Calculated properties

r2SCAN meta-GGA run on Sn4Au4SrBa3 (C2/m) (remark: doubtful: it includes the strain energy of another functional's geometry) finished: mixing energy relative to BaAuSn and SrAuSn in the P63/mmc structure = 4.590 meV atom⁻¹
r2SCAN meta-GGA run on Sn2Au2SrBa (Imm2) (remark: doubtful: it includes the strain energy of another functional's geometry) finished: mixing energy relative to BaAuSn and SrAuSn in the P63/mmc structure = 15.33 meV atom⁻¹